First-principles data

| Compound | Space group | Functional | Result |
|---|---|---|---|
| trigonal Li13Sn5 | P-3m1, No. 164 | derived from the RPA on formation and cohesion (on r2SCAN's orbitals) | RPA formation energy per Li atom -0.62 eV |
| tetragonal Mg(O2)2 | I41/a, No. 88 | r2SCAN meta-GGA | calculated smallest direct gap 1.41 eV |
| Be3As2 | Ia-3 | r2SCAN meta-GGA | net spin moment 0.00 Bohr magnetons per atom |
| trigonal LuAuTe2 | P3m1, No. 156 | r2SCAN+rVV10 | formation energy from the elements -0.92 eV/atom |
| monoclinic Zn4N2ICl | Pc, No. 7 | GGA-PBE | atomic volume 19.2 Å³ per atom |
| LiAlMo4O8 | F-43m | r2SCAN+U | D_calc 6.08 g/cm3; ΔE vs. competing phases 285 meV atom⁻¹ |
| CoCrVO7 | P1 | r2SCAN meta-GGA | net spin moment 0.00 Bohr magnetons per atom |
| tetragonal ReF4 | I4/mmm, No. 139 | r2SCAN+rVV10 | formation energy from the elements -2.17 eV/atom |
| cubic TiV2O4 | Fd-3m, No. 227 | r2SCAN+U | maximum local magnetic moment 2.13 μB; magnetization 0.00 T; E(lowest non-FM order) − E(FM) -210 meV per magnetic atom |
| orthorhombic K2(AsF6)F | Cmcm, No. 63 | r2SCAN meta-GGA | formation energy from the elements -2.61 eV/atom |
| orthorhombic Na2NiO2 | Cmc21, No. 36 | r2SCAN+rVV10 | formation energy from the elements -1.41 eV/atom |
| tetragonal TiNi8Ga | P4/m, No. 83 | r2SCAN+rVV10 | D_calc 8.83 g/cm3; cohesive energy Ec 4.95 eV/atom; density of states at the Fermi energy 0.953 per eV per atom |
| Sr3ThAs2Te2 | R-3m | r2SCAN+rVV10 | net spin moment 0.00 Bohr magnetons per atom |
| calcite-type FeBO3 | - | r2SCAN with spin-orbit coupling | canting-induced net magnetic moment per magnetic atom 0.074 μB; canting angle 0.89 ° |
| cubic Os3Rh | Pm-3m, No. 221 | GGA-PBE | B0 362 GPa |
| TaNbB2 | Pmmn | GGA-PBE | net spin moment 0.00 Bohr magnetons per atom |